non-crystalline silicon oxycarbide containing 9 atom % C but no H (simulation cell Si42C10O64), one Xe atom, at one supercell's bottleneck, ringed by 6 Si, 1 C and 5 O atoms and centred 1.78 Å from the nearest atom of the empty host, with a closest Xe–O contact of 2.57 Å; r2SCAN on r2SCAN+rVV10 geometries (remark: not checked against measurements; the glass is a bond-switching model); barrier to permeation (highest point of the easiest path through the glass, relative to the free gas): 6.25 eV; barrier to diffusion (highest point of the easiest path through the glass, relative to the lowest site): 6.31 eV
cubic BAs (F-43m), point defect Sb_B, q = +1, 1 unpaired spin, defect density 1e20 cm⁻³, without phonon-carrier scattering; PBEsol (partly with r2SCAN force constants) + T-matrix and Boltzmann transport (remark: the same calculation in r2SCAN missed its lab check on dopants that give free carriers; leaves out scattering by the defect's spin or reorientation; from a small supercell, whose images affect the defect strongly); reduction of the lattice thermal conductivity at 300 K: 91 %; added thermal resistivity at 300 K: 7.9 m K/kW
gas-phase dissociation Hnacnac → CH3NC(CH3)CHCCH3 + NHMe, parent molecule: N,N'-dimethyl-2,4-pentanediimine (enamine); PBE0-D3(BJ)//ωB97X-D3(BJ) (remark: not checked against measurements); bond dissociation energy at 0 K: 4.39 eV
aminated monoclinic HfO2(001), with 3.8 bridging NH2 and 3.8 bridging OH per nm², reaction aniline → NHPh* + H* (by N-H scission), 1.06 nm² cell; ωB97M-V//r2SCAN+rVV10 (remark: not checked against measurements; the slab has a lower form); reaction energy (from the separated reactants to the adsorbed products): -0.46 eV
diamond (C), point defect Sc_C, 1E20 defects/cc, defect charge -1, free-carrier scattering off; PBEsol (partly with r2SCAN force constants) + T-matrix and Boltzmann transport (remark: the same calculation in r2SCAN missed its lab check on dopants that give free carriers; may not be converged in the phonon mesh; from a small supercell, whose images affect the defect strongly); lattice thermal conductivity at 300 K (with only the defect's mass change): 766 W/(m K); lattice thermal conductivity at 300 K (with only the defect's force-constant change): 508 W/(m K)
near-interface Al_In defect in a-Al2O3/In2O3(001) (bixbyite), 1.1 Å from interface 1, on the bixbyite In2O3 side; r²SCAN (remark: one site in one model; the same calculation in HSE06 missed its lab check); transition level above valence band of bixbyite In2O3 (+1/0): 0.20 eV
β-Si3N4(0001) with 6.0 OH and 6.0 NH per nm², reaction N-H* + Hf(NO3)4 → N-Hf(NO3)3* + HNO3, 1.50 nm² cell; HSE06-D3(BJ)//r2SCAN+rVV10 (remark: not checked against measurements; other bonds change too; the slab has a lower form); reaction energy (from the separated reactants to the adsorbed products): -0.05 eV; reaction energy (from the separated reactants to the separated products): 0.49 eV; desorption energy of the gaseous product: 0.54 eV
bare Mo(110) versus bare amorphous Al2O3, initial uptake of MoO2Cl2 after the inhibitor (dimethylamino)trimethylsilane (100 Pa; a full layer wherever it stays), precursor partial pressure 10 Pa; transition-state theory on optB88-vdW//r2SCAN+rVV10 (no better than guessing on published processes) (remark: r2SCAN+rVV10 missed its lab check on sticking probabilities; first steps on ideal surfaces, not a film's selectivity; one patch of a glass that a learned potential made; the limits are for a further step that takes 1 s or no time; this approach missed its lab check on selectivity; uptake on Mo(110) may be too high); lower limit of log10 of the uptake rate on Mo(110) over that on bare Al2O3 (250 °C): 0.0; lower limit of log10 of the uptake rate on Mo(110) over that on bare Al2O3 (400 °C): 2.8; upper limit of log10 of the uptake rate on Mo(110) over that on bare Al2O3 (250 °C): 8.2; upper limit of log10 of the uptake rate on Mo(110) over that on bare Al2O3 (400 °C): 10.6
gaseous BH2(OMe)⁺, doublet, cation of: methoxyborane; ωB97X-D3(BJ); B-H distance (center to ligand): 1.232 Å; B-O distance: 1.271 Å; H-B-H angle: 112 degrees; H-B-O angle: 124 degrees
Li/Al co-substituted wurtzite ZnO with cation-site fractions of 8.33% Li and 8.33% Al, zero stress, one Zn40Li4Al4O48 special quasirandom structure (SQS); HSE06 (remark: this method missed its lab check); theoretical band gap (counting any defect levels): 2.56 eV
gas-phase dissociation InMe2(nPr) → InMe2 + nPr; PBE0-D3(BJ)//ωB97X-D3(BJ) (remark: not checked against measurements); bond dissociation energy at 0 K: 2.40 eV
He–Ru pair (neutral atoms, isolated), lowest state found, E(AB) − E(A) − E(B); scalar-relativistic ωB97M-V (remark: not checked against measurements); interaction energy (0.3 Å apart): 788.9 eV; interaction energy (0.35 Å apart): 554.2 eV; interaction energy (0.4 Å apart): 393.9 eV; interaction energy (0.45 Å apart): 283.5 eV; interaction energy (0.5 Å apart): 206.9 eV; interaction energy (0.6 Å apart): 115.2 eV